ScZnGaO4 (scandium zinc gallium oxide) in No. 160
functional: PBEsol
remark: doubtful
hole mass (harmonic mean over directions): 1.368 m_e